We ran BLYP+D3(BJ) on KLaSn2O6 [P4/mmm] (+0.5% biaxial strain in the (110) plane) and found that its energy relative to the unstrained structure is 0.615 meV/atom and its average in-plane stress (tensile positive) is 1.383 GPa. When lanthanum oxyselenide (La2O2Se) [P-3m1] (+1% biaxial strain in the (10-10) plane, other dimensions held) is calculated with PET-OMAD-S (machine-learned potential), the energy relative to the unstrained structure is 1.992 meV/atom and the average in-plane stress (tensile positive) is 1.639 GPa. When Cs3CoBr5 [I4/mcm] (+2% biaxial strain in the (001) plane, other dimensions held) is calculated with SevenNet-0 (machine-learned potential), the energy relative to the unstrained structure is 1.935 meV/atom and the average in-plane stress (tensile positive) is 0.340 GPa. When Ta2NbC3 [I4/mmm] (+3% shear strain between [100] and [001]) is calculated with PET-OMAD-S (machine-learned potential), the energy relative to the unstrained structure is 3.350 meV/atom and the shear stress component is 3.279 GPa. We ran rigid-ion Morse (force field) on BST50 (BaSrTi2O6) [R3m] (-1% biaxial strain in the (0001) plane) (remark: doubtful) and found that its energy relative to the unstrained structure is 2.992 meV/atom and its average in-plane stress (tensile positive) is -3.936 GPa. When β-copper(I) chloride (+1.6% uniaxial strain along [1-100]) is calculated with PET-OMAD-S+D3(BJ) (machine-learned potential), the energy relative to the unstrained structure is 0.193 meV/atom and the uniaxial stress (tension positive) is 0.235 GPa. We ran EAM (force field) on Co3Au [Pm-3m] (+1.5% uniaxial strain along [111]) and found that its energy relative to the unstrained structure is 1.828 meV/atom and its uniaxial stress (tension positive) is 3.104 GPa. When Ti2Pt2GeSi [P-4m2] (+1.5% biaxial strain in the (001) plane) is calculated with PET-OMat-S (machine-learned potential), the energy relative to the unstrained structure is 4.614 meV/atom and the average in-plane stress (tensile positive) is 2.825 GPa. When Mo4SSe7 [Cm] (+1.6% uniaxial strain along [010]) is calculated with PET-OMat-S+D3(BJ) (machine-learned potential), the energy relative to the unstrained structure is 2.435 meV/atom and the uniaxial stress (tension positive) is 2.442 GPa. When PtSi4 [P4/nbm] (-3% uniaxial strain along [100]) is calculated with MACE-MPA-0 (machine-learned potential), the energy relative to the unstrained structure is 6.120 meV/atom and the uniaxial stress (tension positive) is -4.052 GPa. When strontium nitride chloride (Sr2NCl) [R-3m] (-4.5% biaxial strain in the (0001) plane, other dimensions held) is calculated with LAK, the energy relative to the unstrained structure is 47.15 meV/atom and the average in-plane stress (tensile positive) is -7.519 GPa. We ran SevenNet-0+D3(BJ) (machine-learned potential) on LaYAl2O6 [I-42m] (-0.8% uniaxial strain along [100]) and found that its energy relative to the unstrained structure is 0.547 meV/atom and its uniaxial stress (tension positive) is -2.105 GPa. We ran PET-MAD-S 1.6 (machine-learned potential) on TiW [Cmmm] (+1.2% shear strain between [010] and [100]) and found that its energy relative to the unstrained structure is 0.554 meV/atom and its shear stress component is 0.948 GPa. When Si3Ge5 [Pmm2] (-1.5% biaxial strain in the (100) plane) is calculated with PET-OMat-S (machine-learned potential), the energy relative to the unstrained structure is 5.363 meV/atom and the average in-plane stress (tensile positive) is -2.524 GPa. When silver chromite (AgCrO2) [C2/m] (+1.5% biaxial strain in the (010) plane, other dimensions held) is calculated with SevenNet-l3i5 (machine-learned potential) (remark: doubtful), the energy relative to the unstrained structure is 5.883 meV/atom and the average in-plane stress (tensile positive) is 4.800 GPa. We ran PET-OMat-S (machine-learned potential) on Cd3ZnSSe3 [Pm] (+0.8% biaxial strain in the (001) plane) and found that its energy relative to the unstrained structure is 0.816 meV/atom and its average in-plane stress (tensile positive) is 0.597 GPa. When Y2GeSiO7 [Cm] (-1% uniaxial strain along [001]) is calculated with GGA-PBE, the energy relative to the unstrained structure is 0.520 meV/atom and the uniaxial stress (tension positive) is -1.071 GPa. When Pt4Bi7Sb [R3] (+1.6% biaxial strain in the (0001) plane, other dimensions held) is calculated with PET-OMat-S (machine-learned potential), the energy relative to the unstrained structure is 6.274 meV/atom and the average in-plane stress (tensile positive) is 2.326 GPa. We ran MEAM (force field) on Fe2Co3Ni3 [P-4m2] (-0.5% biaxial strain in the (001) plane) and found that its energy relative to the unstrained structure is 0.474 meV/atom and its average in-plane stress (tensile positive) is -1.358 GPa. We ran GGA-PBEsol on C14 TiZn2 [P63/mmc] (+1.5% biaxial strain in the (0001) plane) and found that its energy relative to the unstrained structure is 4.701 meV/atom and its average in-plane stress (tensile positive) is 3.573 GPa. We ran PET-OMat-S (machine-learned potential) on Fe4PtNi3 [P4/mmm] (+2.25% shear strain between [001] and [110]) and found that its energy relative to the unstrained structure is 2.267 meV/atom and its shear stress component is 2.710 GPa. When Zr4V4W3Re [C2/m] (+1% uniaxial strain along [100]) is calculated with GGA-PBE, the energy relative to the unstrained structure is 0.716 meV/atom and the uniaxial stress (tension positive) is 1.410 GPa. When HgZn2S3 [P3m1] (+0.5% biaxial strain in the (0001) plane) is calculated with Stillinger-Weber (force field), the energy relative to the unstrained structure is 0.450 meV/atom and the average in-plane stress (tensile positive) is 0.671 GPa. We ran GGA-PBE on CsO3Cl [R3m] (+0.75% biaxial strain in the (11-20) plane) and found that its energy relative to the unstrained structure is -0.047 meV/atom and its average in-plane stress (tensile positive) is 0.144 GPa. We ran GGA-PBEsol on LiBiSeTe [Pmn21] (+3% uniaxial strain along [001]) and found that its energy relative to the unstrained structure is 2.402 meV/atom, its uniaxial stress (tension positive) is 0.959 GPa and its orientationally averaged effective hole mass (harmonic average) is 0.730 m₀. When LiFe6SnGe3 [R3m] (-1.6% biaxial strain in the (0001) plane) is calculated with SevenNet-l3i5 (machine-learned potential), the energy relative to the unstrained structure is 4.014 meV/atom and the average in-plane stress (tensile positive) is -3.074 GPa. We ran MACE-MPA-0 (machine-learned potential) on AlB3As4 [P-43m] (-3% biaxial strain in the (001) plane) and found that its energy relative to the unstrained structure is 12.58 meV/atom and its average in-plane stress (tensile positive) is -4.340 GPa. When germanium nitride (Ge3N4) [I-43d] (+1.2% uniaxial strain along [110]) is calculated with MACE-MPA-0 (machine-learned potential), the energy relative to the unstrained structure is 1.303 meV/atom and the uniaxial stress (tension positive) is 3.000 GPa. We ran GGA-PBE on Co4GeSi3 [R3] (+1.12% shear strain between [11-20] and [0001]) and found that its energy relative to the unstrained structure is 0.460 meV/atom and its shear stress component is 1.129 GPa. We ran MACE-MPA-0 (machine-learned potential) on Ti3NiSi4 [Pm] (-0.75% uniaxial strain along [001]) and found that its energy relative to the unstrained structure is 0.236 meV/atom and its uniaxial stress (tension positive) is -0.713 GPa. When In2GaPAs2 [P3m1] (+2% uniaxial strain along [0001]) is calculated with SevenNet-l3i5 (machine-learned potential), the energy relative to the unstrained structure is 2.812 meV/atom and the uniaxial stress (tension positive) is 1.699 GPa. When Cu6InAuS4 [R-3] (-1% biaxial strain in the (10-10) plane) is calculated with PET-OMAD-S (machine-learned potential) (remark: doubtful: the cells may differ in a second way, such as a distortion that only some of them made, so their differences needn't come from the stated change), the energy relative to the unstrained structure is -0.271 meV/atom and the average in-plane stress (tensile positive) is -0.256 GPa.